Simulation summary

formula & system & theory & remark & result \\
\hline
a-Si:H (10% H, H$_{12}$Si$_{108}$ cell) & reaction Si-H + H2S → Si-SH + H2 of one molecule with one Si-H bond, at one 1.5 Å bond picked for a low transition state, with the attacked Si bonded to 1 H and 3 Si, and the leaving H to 1 Si, before the molecule comes & r²SCAN+rVV10 & a learned potential made the glass & Bader charge of the attacked Si 0.66 e; Bader charge of the leaving H -0.64 e \\
amorphous SiO$_{2}$ with one OH group per six Si atoms (Si$_{36}$O$_{75}$H$_{6}$ model) & reaction Si-O + HBr → Si-Br + H-O of one molecule with one Si-O bond, product state for one 1.63 Å Si–O bond chosen for a low-energy transition state, attacked Si bonded to 4 O, leaving O bonded to 2 Si with a bond angle of 136° & r²SCAN+rVV10 & the glass is a bond-switching model & Bader charge of the attacked Si 3.14 e; Bader charge of the leaving O -1.47 e; Bader charge of the molecule's Br -0.67 e; Bader charge of the transferred H 0.66 e \\
x = 1.75 composition of a-SiOₓ modeled by Si$_{40}$O$_{70}$ & reaction Si-Si + NH3 → Si-NH2 + H-Si of one molecule with one Si-Si bond, reactant complex, at a typical 2.35 Å Si–Si bond, attacked Si bonded to 3 O and 1 Si, leaving Si to 3 O and 1 Si at 102°, 103° and 132° to the bond & r²SCAN+rVV10 & the glass is a bond-switching model & Bader charge of the attacked Si 2.42 e; Bader charge of the leaving Si 2.48 e; Bader charge of the molecule's N -1.21 e; Bader charge of the transferred H 0.40 e \\
carbon-bridged OSG (SiCOH) with bridging CH$_{2}$:O = 1:3 (model Si$_{32}$C$_{16}$O$_{48}$H$_{32}$) & reaction Si-O + H2S → Si-SH + H-O of one molecule with one Si-O bond, precursor complex at one typical site, r(Si–O) = 1.62 Å, first shell of attacked Si: 3 O + 1 C, of leaving O: 2 Si, θ(Si–O–Si) = 133° & r²SCAN+rVV10 & the glass is a bond-switching model & Bader charge of the attacked Si 3.15 e; Bader charge of the leaving O -1.64 e; Bader charge of the molecule's S 0.04 e; Bader charge of the transferred H -0.01 e \\
amorphous SiO2 of low density & reaction Si-O + NH3 → Si-NH2 + H-O of one molecule with one Si-O bond, at one 1.61 Å bond picked as typical, with the attacked Si bonded to 4 O, and the leaving O to 2 Si at an angle of 146° to the bond, before the molecule comes & r²SCAN+rVV10 & the glass is a bond-switching model & Bader charge of the attacked Si 3.26 e; Bader charge of the leaving O -1.64 e \\
porous OSG low-k dielectric (SiCOH) with Si:CH3 = 3:2 (represented by Si$_{27}$C$_{18}$O$_{45}$H$_{54}$) & reaction Si-O + CH3OH → Si-OCH3 + H-O of one molecule with one Si-O bond, precursor complex at one typical site, r(Si–O) = 1.62 Å, first shell of attacked Si: 3 O + 1 C, of leaving O: 2 Si, θ(Si–O–Si) = 139° & r²SCAN+rVV10 & the glass is a bond-switching model & Bader charge of the attacked Si 3.15 e; Bader charge of the leaving O -1.64 e; Bader charge of the molecule's O -1.17 e; Bader charge of the transferred H 0.62 e \\
Si-rich hydrogenated amorphous silicon nitride (a-SiN:H, 13 at.% H, Si$_{52}$N$_{56}$H$_{16}$ supercell) & reaction Si-Si + NH3 → Si-NH2 + H-Si of one molecule with one Si-Si bond, at one 2.37 Å bond picked as typical, with the attacked Si bonded to 2 N and 2 Si, and the leaving Si to 1 H, 2 N and 1 Si at angles of 100°, 114° and 119° to the bond, before the molecule comes & r²SCAN+rVV10 & the glass is a bond-switching model & Bader charge of the attacked Si 1.52 e; Bader charge of the leaving Si 2.06 e \\
borophosphosilicate glass (Si$_{28}$B$_{6}$P$_{4}$O$_{75}$, B:P:Si = 3:2:14) & reaction Si-O + CH3OH → Si-OCH3 + H-O of one molecule with one Si-O bond, pre-reaction complex at a representative 1.61 Å Si–O bond, attacked Si coordinated by 4 O, leaving O by 2 Si at 137° to that bond & r²SCAN+rVV10 & the glass is a bond-switching model & Bader charge of the attacked Si 3.27 e; Bader charge of the leaving O -1.63 e; Bader charge of the molecule's O -1.22 e; Bader charge of the transferred H 0.65 e \\
borosilicate glass with four B to 15 Si (modelled as Si30B8O72) & reaction Si-O + H2 → Si-H + H-O of one molecule with one Si-O bond, at one 1.63 Å bond picked as typical, with the attacked Si bonded to 4 O, and the leaving O to 2 Si at an angle of 124° to the bond, at the transition state & r²SCAN+rVV10 & the glass is a bond-switching model & Bader charge of the attacked Si 3.20 e; Bader charge of the leaving O -1.53 e; Bader charge of the molecule's attacking H -0.61 e; Bader charge of the transferred H 0.57 e \\
amorphous Hf2Si2O5N2 & reaction Si-O + HBr → Si-Br + H-O of one molecule with one Si-O bond, at one 1.61 Å bond picked for a low transition state, with the attacked Si bonded to 3 O and 1 N, and the leaving O to 2 Si at an angle of 176° to the bond, before the molecule comes & r²SCAN+rVV10 & a learned potential made the glass & Bader charge of the attacked Si 3.22 e; Bader charge of the leaving O -1.64 e \\
a-SiOC (9 at.% C, H-free, Si$_{42}$C$_{10}$O$_{64}$ supercell) & reaction Si-O + H2S → Si-SH + H-O of one molecule with one Si-O bond, post-reaction structure for a 1.63 Å scissile bond chosen as representative, where the attacked silicon had 4 O ligands and the leaving oxygen bound 2 Si at 134° to the bond & r²SCAN+rVV10 & the glass is a bond-switching model & Bader charge of the attacked Si 3.13 e; Bader charge of the leaving O -1.51 e; Bader charge of the molecule's S -0.66 e; Bader charge of the transferred H 0.68 e \\
amorphous SiOₓ with x = 1.5 (modelled as Si44O66) & reaction Si-O + H2 → Si-H + H-O of one molecule with one Si-O bond, at one 1.63 Å bond picked as typical, with the attacked Si bonded to 3 O and 1 Si, and the leaving O to 2 Si at an angle of 146° to the bond, at the transition state & r²SCAN+rVV10 & the glass is a bond-switching model & Bader charge of the attacked Si 2.55 e; Bader charge of the leaving O -1.55 e; Bader charge of the molecule's attacking H -0.61 e; Bader charge of the transferred H 0.60 e \\